DFT results

## uncovered (110) surface of SnO2 with the rutile structure, ordered monolayer of C6H6O (R-OH → RO* + H*, R = phenyl, H* on a surface anion), packing density 2.33 molecules/nm², 1 per supercell
rev-vdW-DF2 results
remark: this kind of calculation missed its lab check; sensitive to the slab's thickness; such changes were mostly too negative
vacuum level shift ΔE_vac on coating, excluding band bending: -1.38 eV

## the reaction Rh(acac)(CO)2* → Rh(acac)(CO)* + CO* on Rh(111) precovered with 3.8 CO per nm², 1.57 nm² cell, acac: acetylacetonate
rev-vdW-DF2 results
r(Rh···C) of the scissile bond in the transition structure: 2.38 Å
magnitude of the imaginary frequency at the transition state in the rigid-slab approximation: 77 cm^-1
net QTAIM charge on the adsorbate in the transition state: -0.09 e
change in forward activation energy on including zero-point energy: -0.02 eV

## Mg-substituted polar orthorhombic Hf0.75Zr0.25O2 with Mg on 3.12% of cation sites and 1.56% of the O sites vacant to compensate it, relaxed lattice parameters and positions (zero stress), one Hf23Zr8MgO63 SQS, no configurational averaging
DFT-r2SCAN results
remark: not checked against measurements
theoretical electronic band gap (counting any defect levels): 4.1 eV

## alpha-quartz silica, S on the O site neighboring an O self-interstitial, charge -1, spin 1/2, about C1 symmetry, nucleus: O with 2 Si at 1.59 to 1.77 Å, part of the defect, 2.4 Å from the atom with the most spin
r2SCAN on HSE06 geometries results
remark: this charge is never the stable one; in a test radical the isotropic part was over 25% off the all-electron value
¹⁷O Fermi contact term: -48.3 MHz
axial component of the ¹⁷O hyperfine tensor, (A∥ − A_iso)/2: -33.9 MHz

## tetragonal (P42/nmc) Hf0.5Zr0.5O2 with Zn on 3.12% of the cation sites and compensating vacancies on 1.56% of the O sites, clamped to the polar phase's (111) plane at +2% biaxial strain, in its own lowest orientation, one quasi-random Zr16Hf15ZnO63 cell
DFT (LDA) results
remark: not checked against measurements; the tetragonal cell is distorted, and is tetragonal only on average
one third of the trace of the optical dielectric tensor: 5.28

## a-In-Zn-O (cation ratio In:Zn = 5:1), In atom (bonded to 5 O; 3.41 Å from the defect) at interstitial H (charge -1; as a hydroxyl; nearest metals Zn at 2.4 Å, Zn at 2.4 Å, Zn at 2.5 Å, In at 2.5 Å and In at 3.1 Å)
DFT-r2SCAN results
remark: such values missed their lab check, which had only other elements; a learned potential made the glass; metals trap two of the electrons, and in HSE06 such forms are almost never as stable as charge +1; includes a lasting rearrangement of the glass
quadrupole coupling constant C_Q of ¹¹⁵In: -235 MHz
ηQ: 0.41

## β-Si3N4(0001) with 6.0 NH2 and 6.0 NH per nm², band of the symmetric N-H stretch of weakly hydrogen-bonded NH2 bonded to Si (5 modes per cell) at the reacting site after the step N-H* + MoF6 → N-MoF5* + HF, 1.5 nm² cell
rev-vdW-DF2 results
remark: not checked against measurements; other bonds also changed, which the equation doesn't show; the product may have lower forms
IR intensity per cell with the field normal to the surface: 32 km/mol

## Fe at the coincidence interface of Mo(001) with TiN(001), one solute atom per 0.79 nm², matched at 8:9 surface cells, rotated by 45°, TiN strained by -0.7% and -0.7%
DFT-r2SCAN results
remark: not checked against measurements; an idealized interface, with no sites tried inside the TiN
lowest segregation energy, referenced to a substitutional site in bulk Mo (negative values favour segregation): -1.53 eV

## Ge DB backed by three Ge atoms near the Ge(110)/GeO2 interface, 0.9 Å deep in Ge, measured from interface 1
HISS results
remark: one site in one model; the same calculation in HSE06 failed its lab check on Si and SiC
U_eff (q = 0): 0.54 eV

## bixbyite In2O3 (Ia-3), Na on In's site, on the In site with 6 O neighbours at a mean 2.19 Å, net spin 1 μB at charge +1 and 0 μB at charge 0
HISS results
remark: the same atoms are lower as another defect; the host itself traps this carrier about as well; this method missed its lab check
E(0/+) - E_VBM: 0.94 eV
E_CBM - E(0/+): 2.60 eV

## tetragonal Al3Hf (#139), isolated 0.94 nm thick (112) slab, D022-type, 4 atomic planes
PBEsol on rescaled r2SCAN geometries results
g(EF), electronic density of states per atom at the Fermi level: 0.440 states/(eV atom)

## cubic titanium carbide (#225), In on the Ti site, chemical-potential range limited by precipitation of the pure elements or by vacancies forming spontaneously, without other compounds as competing phases
optB86b-vdW on r2SCAN geometries results
remark: not checked against measurements
defect formation energy of dissolved In, Ti-rich chemical potentials, bulk In reference: 5.99 eV
defect formation energy of dissolved In, C-rich chemical potentials, bulk In reference: 5.12 eV